r2SCAN+rVV10//rev-vdW-DF2 predicts that the reaction Ir(Cp)* → Ir* + (Cp)* on Al/Ir-terminated IrAl(110) (remark: the same calculation in rev-vdW-DF2 missed its lab check; DFT didn't follow the whole path) has an intrinsic activation energy of the surface step, from the adsorbed reactant of 1.67 eV.

r2SCAN+rVV10//rev-vdW-DF2 gives the reaction Ta((CH3)3CNH)(NH3)* → Ta((CH3)3CN)(NH3)* + H* on N-terminated ε-TaN(10-11) (remark: the same calculation in rev-vdW-DF2 missed its lab check; the barrier may be too low, as DFT didn't follow the whole path) an intrinsic activation energy of the surface step, from the adsorbed reactant of 0.82 eV.

rev-vdW-DF2 predicts that C6* chain formation from the C6* ring on iridium (211) (chain-C6: a chain of bare carbon atoms, ring-C6: a ring of bare carbon atoms) (remark: this method missed its lab check) has an intrinsic activation energy of the surface step, from the adsorbed reactant of 0.84 eV.

RPBE//rev-vdW-DF2 gives Rh(CH2CHCHCH)_ads → Rh_ads + CH2CHCHCH_ads on rhodium (111) an intrinsic activation energy of the surface step, from the adsorbed reactant of 0.60 eV.

r2SCAN+rVV10//rev-vdW-DF2 gives the reaction SiH3Cl* → SiH2Cl* + H* on Ni/Si-terminated NiSi(111) precovered with 2.6 Si per nm² (1.16 nm² cell) (remark: the same calculation in rev-vdW-DF2 missed its lab check on clean surfaces' barriers) an intrinsic activation energy of the surface step, from the adsorbed reactant of 0.29 eV, an activation barrier for the back reaction starting from separately adsorbed products of 1.16 eV and an Ea,app (from the gas-phase reactant) of -0.05 eV.

rev-vdW-DF2 gives SiH2CH3(ads) → SiHCH3(ads) + H(ads) on Si-terminated TaSi2(10-12) (remark: this method missed its lab check; further bonds break past the saddle) an intrinsic activation energy of the surface step, from the adsorbed reactant of 0.06 eV.

RPBE//rev-vdW-DF2 predicts that the surface step HCl* -> Cl* + H* on MnP-type RhSi (011), Si-terminated, in the b < a < c axis setting has an intrinsic activation energy of the surface step, from the adsorbed reactant of 0.13 eV and an Ea,app (from the gas-phase reactant) of 0.14 eV.

optB88-vdW//rev-vdW-DF2 gives the elementary step SiClN(CH3)2* + * → N(CH3)2* + SiCl* on tetragonal MoSi2(112) with Si termination (remark: the same calculation in rev-vdW-DF2 missed its lab check) an intrinsic activation energy of the surface step, from the adsorbed reactant of 0.22 eV.

optB88-vdW//rev-vdW-DF2 predicts that the reaction Ti(cyclo[CCHCHCHCH])(N(CH3)2)3* → Ti(N(CH3)2)3* + cyclo[CCHCHCHCH]* on Al-terminated γ-TiAl(110) (remark: the same calculation in rev-vdW-DF2 missed its lab check; a lower path, on which other bonds change too, may exist; the barrier may be too low, as DFT didn't follow the whole path) has an intrinsic activation energy of the surface step, from the adsorbed reactant of 0.62 eV.

RPBE//rev-vdW-DF2 predicts that Ta(CH3)3Cl(ads) → Ta(CH3)3(ads) + Cl(ads) on Al-terminated Al3Ta(110) has an intrinsic activation energy of the surface step, from the adsorbed reactant of 0.42 eV.

optB88-vdW//rev-vdW-DF2 gives the decomposition of adsorbed SiH3OC(CH3)(CHC(CH3)(O)) to adsorbed SiH2OC(CH3)(CHC(CH3)(O)) and an adsorbed hydrogen atom on the silicon-terminated (011) surface of PtSi (indexed with b < a < c) (remark: the same calculation in rev-vdW-DF2 missed its lab check; a lower, chelated state may have been missed) an intrinsic activation energy of the surface step, from the adsorbed reactant of 0.52 eV.

r2SCAN+rVV10//rev-vdW-DF2 predicts that the reaction OH* → H* + O* on Co/Si-terminated CoSi(100) precovered with 15.4 Si per nm² (1.17 nm² cell) (remark: the same calculation in rev-vdW-DF2 missed its lab check on clean surfaces' barriers; the surface itself rearranges; the barrier may be too high, as the path starts above the reactants' lowest state; the slab's lower magnetic state isn't used) has an intrinsic activation energy of the surface step, from the adsorbed reactant of 1.02 eV.

optB88-vdW//rev-vdW-DF2 gives the surface reaction CH3N(C)CH2CH2N(CH3)CH3_ads → CH3N(C)CH2CH2N(CH2)CH3_ads + H_ads on NiAl(110), Al/Ni termination (remark: the same calculation in rev-vdW-DF2 missed its lab check) an intrinsic activation energy of the surface step, from the adsorbed reactant of 1.54 eV.

RPBE//rev-vdW-DF2 predicts that PH2* dissociation to PH* + H* over the Ru/Si-terminated CsCl-type RuSi(110) slab has an intrinsic activation energy of the surface step, from the adsorbed reactant of 0.81 eV.

r2SCAN+rVV10//rev-vdW-DF2 predicts that RuH(PF3)2(ads) → Ru(PF3)2(ads) + H(ads) on Al-terminated RuAl(100) (remark: the same calculation in rev-vdW-DF2 missed its lab check) has an intrinsic activation energy of the surface step, from the adsorbed reactant of 0.86 eV.

r2SCAN+rVV10//rev-vdW-DF2 gives bond scission in Si3H8* giving SiH3SiH2* and SiH3* on the Si-terminated (111) facet of CoSi2 bearing 16.1 Si adatoms per nm² (1.12 nm² of surface per periodic cell) (remark: the same calculation in rev-vdW-DF2 missed its lab check on clean surfaces' barriers) an intrinsic activation energy of the surface step, from the adsorbed reactant of 0.91 eV, an activation barrier for the back reaction starting from separately adsorbed products of 2.30 eV, an Ea,app (from the gas-phase reactant) of 0.43 eV and a TS energy shift, covered minus clean surface, gas-referenced of 0.19 eV.

rev-vdW-DF2 predicts that Si3H8* → SiH3SiH2* + SiH3* on the Sc/Si-terminated ScSi(010) surface (lattice parameters c < a < b) (remark: this method missed its lab check; it probably has a faster way to split) has an intrinsic activation energy of the surface step, from the adsorbed reactant of 0.10 eV and an Ea,app (from the gas-phase reactant) of -2.17 eV.

optB88-vdW//rev-vdW-DF2 gives the reaction CH3CH2CH2* → CH3CH2CH* + H* on Mo(321) (remark: the same calculation in rev-vdW-DF2 missed its lab check) an intrinsic activation energy of the surface step, from the adsorbed reactant of 0.79 eV.

RPBE//rev-vdW-DF2 gives the reaction cyclo[CCHCHCHCHCH]* → cyclo[CCCHCHCHCH]* + H* on Si-terminated TiSi(210) (axes b < c < a) an intrinsic activation energy of the surface step, from the adsorbed reactant of 0.95 eV.

RPBE//rev-vdW-DF2 gives the reaction Al(N(CH3)2)(C2H5)2* → Al(N(CH3)2)(C2H5)* + C2H5* on Al-terminated Al3Ti(110) (remark: the saddle is mainly another motion than the bond's breaking) an intrinsic activation energy of the surface step, from the adsorbed reactant of 0.22 eV and an Ea,app (from the gas-phase reactant) of -0.22 eV.

optB88-vdW//rev-vdW-DF2 predicts that the reaction RuO(C6H6)* → RuO* + C6H6* on Ru(0001) (remark: the same calculation in rev-vdW-DF2 missed its lab check) has an intrinsic activation energy of the surface step, from the adsorbed reactant of 0.26 eV.

RPBE//rev-vdW-DF2 predicts that the reaction cyclo[C(CH2CH3)CH2CH2CHCH]* → EtCpH* + H* on Ni-terminated δ-Ni2Si(100) (axes b < a < c) (EtCpH: 1-ethylcyclopentadiene) has an intrinsic activation energy of the surface step, from the adsorbed reactant of 0.30 eV.

RPBE//rev-vdW-DF2 predicts that HfNCl2(ads) → HfCl2(ads) + N(ads) on HfN(100) (Hf/N termination) (remark: the program warned about an electronic state) has an intrinsic activation energy of the surface step, from the adsorbed reactant of 3.12 eV.

r2SCAN+rVV10//rev-vdW-DF2 predicts that the reaction Al(N(CH3)2)I2* → Al(N(CH3)2)I* + I* on Al-terminated θ-CuAl2(001) (remark: the same calculation in rev-vdW-DF2 missed its lab check) has an intrinsic activation energy of the surface step, from the adsorbed reactant of 0.23 eV and an Ea,app (from the gas-phase reactant) of -2.33 eV.